[DFT (r2SCAN)] a-InGaZnO4 cooled at a rate of 270 × 10¹² K/s, In atom (bonded to 5 O; to 6 O without the defect; 2.15 Å from the defect) at an O vacancy holding one H (charge +1; as H on metal; the missing O was bonded to 2 In and 2 Ga; nearest metals Ga at 1.9 Å, In at 2.2 Å, Ga at 2.6 Å, In at 2.8 Å and In at 3.5 Å) (remark: such values missed their lab check, which had only other elements; a learned potential made the glass): quadrupole coupling constant C_Q of ¹¹⁵In = 230 MHz, quadrupolar asymmetry parameter ηQ = 0.21
[transition-state theory on optB88-vdW//r²SCAN+rVV10] O-Mo(NMe2)3* on amorphous SiO2 (4.1 OH nm⁻²) formed from Mo(NMe2)4 and O-H* by HNMe2 elimination, reaction Mo(NMe2)3* + H2 → MoH(NMe2)2* + HNMe2, 1.45 nm² cell, gas at 10 Pa (remark: not checked against measurements; a structure isn't fully relaxed; one patch of a glass that a learned potential made; the slab has a lower form): log10(k_rev/s⁻¹) at 250 °C = 8.4, activation energy from the local Arrhenius slope for gaseous product desorption at 250 °C = 0.55 eV, lg(k_des/s⁻¹) for gaseous product desorption, T = 250 °C = 12.6, log10 γ (γ = reaction probability per collision) at 250 °C = -12.4
[HSE06 ΔSCF on r²SCAN+rVV10 geometries] HfO2(-111) (monoclinic, clean surface), surface O atom (bonded to 2 Hf, and to Ti of the adsorbate; 0.1 Å above the adsorbate-free surface's top heavy atom) beside intact adsorbed TiCl4, coverage 0.76 per nm² (remark: its lab check passed, but had no case like this): O 1s core-level binding energy (CLBE, from the surface's pre-adsorption vacuum level, aligned to one measured peak) = 536.30 eV, O 1s core-level shift with respect to the substrate line = 0.81 eV
[r²SCAN+rVV10] WOCl4 on Ru(0001) with one hcp-hollow O per four surface Ru atoms in a (2×2) arrangement, coverage 0.99 per nm², reacted: split into WOCl3 (on O and Ru) and Cl (on Ru), 1 W-Cl bond opened (remark: not checked against measurements; other products may be lower): ΔE_ads, reactive, from the gas phase (exothermic < 0) = -3.60 eV
[ωB97M-V//r²SCAN+rVV10] Si(100)-(2×1) passivated with one H per dimer atom (two per dimer), etch step (*Ge)2(*SiH)SiF + HF(g) → (*Ge)2SiF2 + *SiH2 (HF breaking the Si-Si dimer bond; Ge in place of two of the site's Si neighbours), 1.18 nm² cell (remark: r2SCAN+rVV10 missed its lab check on barriers): activation energy from the adsorbed state = 1.62 eV, ΔETS (relative to the separated reactants) = 1.26 eV, Eb,rev = 2.91 eV